First-principles data

r²SCAN+SOC run on HfTa5W6 (C2/m), neutral Ta-on-W antisite (14-fold site), 24-atom cell, from the pure elements (remark: doubtful: it includes the strain energy of another functional's geometry) finished: E_f = 0.18 eV
HSE12 run on LaLuNi2Sn (Cmmm) finished: calculated E_gap = 0.00 eV